Simulation summary

We ran r²SCAN+rVV10 on fcc Sn and found that its magnetic moment per atom is 0.00 μ_B/atom.
When LaCu6Ag6 [Immm] is calculated with DFT (r2SCAN), the magnetic moment per atom is 0.00 μ_B/atom.
We ran DFT-PBEsol on TiTa [P4/nmm] and found that its magnetic moment per atom is 0.00 μ_B/atom.
When ZnBeGe2N4 [Pc] is calculated with DFT (r2SCAN), the magnetic moment per atom is 0.00 μ_B/atom.
We ran DFT (r2SCAN) on W3Al [Pm-3n] and found that its magnetic moment per atom is 0.00 μ_B/atom.
We ran DFT (r2SCAN) on Gd4Si3 [I-43d] (remark: the magnetic order is undecided) and found that its magnetic moment per atom is 0.00 μ_B/atom.
When B11 TiAg [P4/nmm] is calculated with DFT (r2SCAN), the magnetic moment per atom is 0.00 μ_B/atom.
We ran DFT (r2SCAN) on Y2NiIn8 [P4/mmm] and found that its magnetic moment per atom is 0.00 μ_B/atom.
When Ti2CdC [P63/mmc] is calculated with DFT (r2SCAN), the magnetic moment per atom is 0.00 μ_B/atom.
When KInTe2 [I4/mcm] is calculated with r²SCAN+rVV10, the magnetic moment per atom is 0.00 μ_B/atom.
When PtAu [R-3m] is calculated with r²SCAN+rVV10, the magnetic moment per atom is 0.00 μ_B/atom.
We ran DFT (r2SCAN) on Ta4AlC2 [Cmcm] and found that its magnetic moment per atom is 0.00 μ_B/atom.
We ran DFT (r2SCAN) on CdZnSn2Sb4 [I-4] and found that its magnetic moment per atom is 0.00 μ_B/atom.
When SrReN3 [P2_1/c] is calculated with r²SCAN+rVV10, the magnetic moment per atom is 0.00 μ_B/atom.
We ran DFT (r2SCAN) on Hf6C5 [C2/m] and found that its magnetic moment per atom is 0.00 μ_B/atom.
When BaLaBi [I4/mmm] is calculated with DFT (r2SCAN) (remark: the magnetic order is undecided), the magnetic moment per atom is 0.27 μ_B/atom.
When B20 RuGe [P213] is calculated with r²SCAN0, the magnetic moment per atom is 0.00 μ_B/atom.
When HfZr5N5 [C2/m] is calculated with DFT (r2SCAN), the magnetic moment per atom is 0.00 μ_B/atom.
When columbite-type CdV2O6 is calculated with HSEsol, the magnetic moment per atom is 0.00 μ_B/atom.
When NbSe5 [Cmcm] is calculated with r²SCAN+rVV10, the magnetic moment per atom is 0.00 μ_B/atom.
We ran DFT (r2SCAN) on La8Ge5As [I-4] and found that its magnetic moment per atom is 0.00 μ_B/atom.
We ran vdW-DF-cx on TmTe5 [Cmcm] (remark: 4f moments left out) and found that its magnetic moment per atom is 0.00 μ_B/atom.
We ran r²SCAN+rVV10 on CdInPSe [Pmn2_1] and found that its magnetic moment per atom is 0.00 μ_B/atom.
When Y3InN [Pm-3m] is calculated with DFT (r2SCAN), the magnetic moment per atom is 0.00 μ_B/atom.
When NaPdF3 [Pnma] is calculated with DFT (r2SCAN), the magnetic moment per atom is 0.00 μ_B/atom.
When Sc2Al [P6_3/mmc] is calculated with DFT (r2SCAN), the magnetic moment per atom is 0.26 μ_B/atom.
We ran DFT (r2SCAN) on SrGa2 [P6/mmm] and found that its magnetic moment per atom is 0.00 μ_B/atom.
When ScPt2 [I4_1/amd] is calculated with DFT (r2SCAN), the magnetic moment per atom is 0.00 μ_B/atom.
We ran hybrid DFT (HSE06) on Ca3Al2O6 [R3] and found that its magnetic moment per atom is 0.00 μ_B/atom.
We ran DFT (r2SCAN) on Mg5Tl2 [Ibam] and found that its magnetic moment per atom is 0.00 μ_B/atom.
We ran DFT (r2SCAN) on Li6Sr2Mg [P-3m1] and found that its magnetic moment per atom is 0.00 μ_B/atom.
When Suzuki-type Li6MgBr8 [Fm-3m] is calculated with DFT (r2SCAN), the magnetic moment per atom is 0.00 μ_B/atom.